- gas-phase formation of OH⁻ from Zn(OH)⁻ by loss of atomic Zn: ωB97M-V//ωB97X-D3(BJ) (remark: not checked against measurements) ΔE of dissociation at 0 K 1.60 eV
- reaction SiF₂Br₂⁺(g) → SiFBr₂(g) + F⁺(g): ωB97M-V//ωB97X-D3(BJ) (remark: not checked against measurements) ΔE of dissociation at 0 K 13.14 eV
- the gas-phase dissociation GeMe3(SiCl3)⁺ → GeMe2(SiCl3)⁺ + CH3: ωB97M-V//ωB97X-D3(BJ) (remark: not checked against measurements) ΔE of dissociation at 0 K 1.38 eV
- gas-phase dissociation SnCl3(NHtBu)⁺ → SnCl2(NHtBu) + Cl⁺: ωB97M-V//ωB97X-D3(BJ) (remark: not checked against measurements; the ion is at best metastable) ΔE of dissociation at 0 K 7.97 eV